DFT results

| Formula | System | Functional | Remark | Mean Cl-N ICOHP (added Cl bonded to 1 N) [eV] | Mean Cl-N bond order ICOBI (added Cl bonded to 1 N) |
|---|---|---|---|---|---|
| initially bare GaN(10-10), after adsorbing 4.1 Cl per nm² | 0.99 nm² cell | r²SCAN+rVV10 | from a provisional projection | -6.79 | 0.96 |